Calculated properties

the reaction AlH(acac)* → Al(acac)* + H* on Al/Cu-terminated η2-CuAl(001) (axes b < c < a) (acac: acetylacetonate) was studied in rev-vdW-DF2 (remark: this method puts whole depositions too far uphill), where its reaction energy E_rxn, non-interacting separate adsorbates equals 0.57 eV.

Within LAK on r2SCAN geometries, an O atom (bonded to 2 In, 1 Ga and 1 Zn; to 1 In, 1 Ga and 1 Zn without the defect; 3.44 Å from the defect) at an O vacancy with one H 2.1 Å away (charge -1; as H on metal; the missing O was bonded to 3 In; the metals nearest to the vacant site are In at 1.8 Å, In at 2.1 Å, In at 2.5 Å, In at 3.7 Å and In at 3.7 Å) in amorphous In-Ga-Zn oxide (In:Ga:Zn = 3:1:2) (remark: such values missed their lab check; a learned potential made the glass; the structure isn't a minimum in HSE06; it may ionize in a larger cell; metals trap two of the electrons, and in HSE06 such forms are almost never as stable as charge +1) is found to have a nuclear quadrupole coupling constant C_Q of ¹⁷O of -2.63 MHz.